DFT results

ωB97M-V/SMD//B3LYP-D4 run on intermediate of the B(OH)2-NHSiH3 + H3PO4 reaction (SiBN cluster model, B–N cleavage, in water), 3 further explicit waters, etchant at 1 mol/L, associative path; at this point: adduct finished: B-N Wiberg bond order (bond to the leaving group) = 0.59, intrinsic atomic orbital (IAO) charge on the B center = 0.86 e, intrinsic atomic orbital (IAO) charge of the departing nitrogen = -0.85 e